DFT results

NbVSb₄ (Cm, monoclinic) was studied in DFT-r2SCAN, where its E_form equals -0.20 eV/atom. Within DFT-r2SCAN, a neutral nitrogen interstitial (Nᵢ) in Co₂NiAl₃ (P4/mmm, tetragonal) (supercell of 24 atoms) is found to have a DOS within ~0.4 eV of EF of 0.448 states/eV per atom. Within DFT-HSE06, Ta₂Cr(001) (I4/mmm, tetragonal) (14.5 Å thick film) (remark: doubtful: it includes the strain energy of another functional's geometry) is found to have an E_surf of 2.48 J m-2. A neutral oxygen interstitial (Oᵢ) in La₂AgCu₃As₄ (P4̄m2, tetragonal) (supercell of 30 atoms) was studied in HISS, where its DOS within ~0.4 eV of EF equals 0.123 states/eV per atom. Within DFT-HSE06, Si (elemental silicon) (C2/m, monoclinic) is found to have a calculated min. direct gap of 1.184 eV. Experimentally, Si (phase not stated) has a smallest direct gap of 3.45 eV (5 K, at Γ point). Within DFT-r2SCAN, a neutral Ti-on-Co antisite (next to 5 Co, 1 Ni and 7 Ti) in Ti5Co6Ni (C2/m) (24-atom cell) is found to have a DOS within ~0.4 eV of EF of 0.659 states/eV per atom, a spin polarization around the Fermi energy of 27.72 %, a M_tot per cell of 7.769 Bohr magnetons and a highest spin magnetic moment among all atomic sites of 1.190 Bohr magnetons. La₂Sc₄Ge₃O₂(101) (I4/mmm, tetragonal) (12.6 Å thick film) was studied in DFT-HSE06, where its DOS within ~0.2 eV of EF equals 0.450 states/eV per atom. Within DFT-HSE06, ordered BeSiAs₁.₅P₀.₅ (C2, monoclinic) is found to have a mean nearest-neighbour (NN) distance of phosphorus for a coordination number of 4 of 2.223 Å and a mean nearest-neighbour (NN) distance of arsenic for a coordination number of 4 of 2.302 Å. Within DFT-HSE06, Sc₂InN₃(010) (Pmmn, orthorhombic) (4.5 Å thick film) is found to have a nearest-neighbor distance averaged over all atoms of 2.170 Å, a slab thickness between the outermost nuclei of 2.395 Å and a closest atom–atom distance of 2.100 Å. The (001) surface of CaIrIn4 (Pmma) (14.9 Å film) was studied in HSEsol (remark: doubtful: it includes the strain energy of another functional's geometry), where its E_surf equals 1.07 J m-2. Within DFT-HSE06, WRu₅ (P6̄2m, hexagonal) is found to have a DOS within ~0.2 eV of EF of 0.584 states/eV per atom. Within DFT-PBEsol, ScPt₂Zn (I4/mmm, tetragonal) is found to have a DOS within ~0.4 eV of EF of 0.309 states/eV per atom. Mg₄YCu₂ (R3̄m, rhombohedral) was studied in DFT (LDA), where its DOS within ~0.4 eV of EF equals 0.351 states/eV per atom. Within r²SCAN+SOC, a substitutional yttrium impurity at the strontium site (YSr) in Sr₂TiAlO₆ (Fm3̄m, cubic) (on 1 of 8 sublattice sites) (remark: doubtful: it includes the strain energy of another functional's geometry) is found to have a ΔE_sub of -3.11 eV. GeSiC (Cm) was studied in BEEF-vdW, where its DOS within ~0.2 eV of EF equals 0.100 states/eV per atom. Within r²SCAN+rVV10, PbAl₂ZrO₆(101̄0) (P3̄m1, trigonal) (9.0 Å thick film) is found to have a calculated bandgap of 2.54 eV. Within SevenNet-l3i5 (machine-learned potential), a substitutional bismuth impurity at the cadmium site (BiCd) (site 2 of 2) in BeCd₃O₄ (Pmn2₁, orthorhombic) (on 1 of 12 sublattice sites) is found to have a ΔE_sub of 0.30 eV. Ga substituting for Ge in SnGeO4 (Cmmm) (1 in 8) was studied in r²SCAN+rVV10, where its ΔE_sub equals 1.27 eV. Within PET-OMat-S (machine-learned potential), neutral interstitial nitrogen (Nᵢ) in CrN₂ (chromium dinitride) (P6̄m2, hexagonal) (36-atom supercell, N-rich conditions) is found to have an E_f of 6.64 eV. Within PET-OMat-S (machine-learned potential), a neutral Y-on-Pd antisite (site 1 of 3) in Y2Pd4Ga3Ge (P-4m2) (30-atom cell, from the pure elements) is found to have an E_f of 1.30 eV. Within HSEsol, the (101) surface of RhAuIn4 (P4/mmm) (14.8 Å film) (remark: doubtful: it includes the strain energy of another functional's geometry) is found to have an E_surf of 0.93 J m-2. Within PET-MAD-S 1.6 (machine-learned potential), a substitutional antimony impurity at the silicon site (SbSi) (site 4 of 5) in MoSi₅C₆ (P3m1, trigonal) (on 1 of 20 sublattice sites) is found to have a ΔE_sub of 3.77 eV. Within vdW-DF2, CsRbK2Ca4Sb4 (I4mm) is found to have an average volume per atom of 42.8 Å³/atom. Within WC, RhPt3 (P4/mmm) (under +2.4% of biaxial strain in the (001) plane) is found to have a DOS within ~0.4 eV of EF of 1.599 states/eV per atom. Ga5AlN3As3 (P3m1) was studied in DFT-r2SCAN, where its unit-cell edge length a equals 3.582 Å and its cell length c equals 17.79 Å. Hg substituting for Al in MoSi2-type Au2Al (I4/mmm) (1 in 9) was studied in DFT-PBEsol, where its ΔE_sub equals 1.66 eV. CePtIn (P6̄2m, hexagonal) was studied in HISS (remark: doubtful: the average over energy may be far from the value at the Fermi level itself, and can even change the other way), where its DOS within ~0.4 eV of EF equals 0.735 states/eV per atom. Within PBEsol+DMFT, Hf₃Rh₂NiGa₃ (P6̄2m, hexagonal) is found to have a maximum dynamically screened moment of a d shell in the paramagnetic state of 0.033 Bohr magnetons, a largest unscreened (instantaneous) d-shell local moment of 1.229 Bohr magnetons and a m*/m_band of 1.055. Within r²SCAN+D3(BJ)-ATM, WPd₂Ag(110) (P4/mmm, tetragonal) (3.9 Å thick film) is found to have an E_surf of 2.15 J m-2. Within DFT-r2SCAN, a (111)-oriented surface of Ni (nickel) (6.0 Å thick film) is found to have a total magnetic moment per atom of 0.85 μB/atom. A neutral Cu-on-Rh antisite in RhCu2In (I-4m2) (32-atom cell, from the pure elements) was studied in DFT-HSE06 (remark: doubtful: it includes the strain energy of another functional's geometry), where its E_f equals 0.81 eV. Ti₁₀PdPt (C2/m, monoclinic) was studied in PET-OMAD-S (machine-learned potential), where its E_form equals -0.29 eV/atom.